{"formula": "CaNb2O6", "sg": "C2/m", "xc": "PBEsol", "electron effective mass m* [m_0]": 1.17}
{"formula": "GaO", "sg": "Imm2", "xc": "PET-OMAD-S (machine-learned potential)", "lowest q = 0 optical phonon frequency ν_opt (minus sign if imaginary) [1/cm]": 147.2}
{"formula": "Ti3Sn", "sg": "Pm-3m", "case": "+0.8% equibiaxial strain in (001)", "xc": "PBEsol", "remark": "without LO-TO splitting", "ω_max(Γ) [1/cm]": 255}
{"formula": "ordered CdS0.2Se0.6Te0.2", "sg": "R3m", "case": "under uniaxial strain of -1.2% in the [11-20] direction", "xc": "r2SCAN", "a-axis length [Å]": 4.364, "unit-cell parameter c [Å]": 53.60, "calculated density [g cm⁻³]": 5.450, "average nearest-neighbour interatomic distance [Å]": 2.638, "shortest S–neighbor distance in the first coordination shell [Å]": 2.535, "d_max from S to its first coordination shell [Å]": 2.614}
{"formula": "ZnHfN2", "sg": "R-3m", "xc": "PBEsol", "directionally averaged hole effective mass (harmonic mean) [m_0]": 0.486, "second-order elastic constant C11 [GPa]": 296.0, "second-order elastic constant C12 [GPa]": 80.59, "second-order elastic constant C13 [GPa]": 98.77, "second-order elastic constant C33 [GPa]": 495.7}
{"formula": "ordered Hg0.75Zn0.25S0.25Te0.75", "sg": "R3m", "case": "+1.2% equibiaxial strain in (11-20)", "xc": "Stillinger-Weber (force field)", "remark": "without LO-TO splitting", "ω_max(Γ) [1/cm]": 376}
{"formula": "NaAg3ZrS4", "sg": "P-43m", "xc": "r2SCAN", "volume [Å^3/atom]": 25.4}
{"formula": "ordered Hf0.5Zr0.5Br2.5Cl0.5", "sg": "Cm", "xc": "rSCAN", "remark": "doubtful: it includes the strain energy of another functional's geometry", "formation energy referenced to the Amm2 phases of Zr2Br5Cl and Hf2Br5Cl [meV atom⁻¹]": -4.247}